Simulation summary

Within r2SCAN+rVV10, the band of the C-H stretch of CH bonded to two C and Ru (5 modes per cell) at the reacting site before the step O-Ru(C5H5)* + HCOOH → O-Ru(O2CH)* + CpH (earlier: RuCp2 binds at O-H and loses Cp as CpH) on (101) surface of α-cristobalite SiO2 with 4.9 Q³ silanols/nm² (supercell cross-section 1.6 nm²) is found to have a mean length of the stretching bonds of 1.081 Å and a Cartesian force constant between the bond's two atoms (along the bond) of 33.7 eV/Å². Within rev-vdW-DF2, the band of the O-H stretch of weakly hydrogen-bonded OH bonded to Ga and W (one mode per cell) at the reacting site before the step O-H* + O-WF5* → (O)2WF4* + HF (earlier: WF6 binds at O-H and loses F as HF) on a-InGaZnO4 surface at a coverage of 6.9 OH/nm² (supercell cross-section 1.2 nm²) (remark: one small patch, and a learned potential made the glass) is found to have a mean length of the stretching bonds of 0.982 Å.